When an iron-for-carbon substitution (Fe_C) in 4H-SiC (P6_3mc, hexagonal) (4H polytype, quasi-cubic (k) C site, charge +2, 2 unpaired electrons, Fe relaxed off the site, no free-carrier scattering, 1e20 defects/cm³, averaged over directions) is calculated with HSE06 (partly with r2SCAN force constants) + T-matrix and Boltzmann transport (remark: the same calculation in r2SCAN missed its lab check on dopants that give free carriers; the defect's scattering is probably a little low; leaves out scattering by the defect's spin or reorientation; may not be converged in the phonon mesh; from a small supercell, whose images affect the defect strongly), the decrease in the lattice contribution to the thermal conductivity at 300 K is 65 % and the excess thermal resistivity at 300 K is 4.0 m K/kW.